Calculated properties

When NiSc7Cr8Te8O48 (space group P-1, no. 2) is calculated with r²SCAN+U, the enthalpy of formation is -2.2 eV atom⁻¹. When BaGd2Mn2O7 (space group P42/mnm, no. 136) is calculated with r²SCAN, the enthalpy of formation is -3.0 eV atom⁻¹.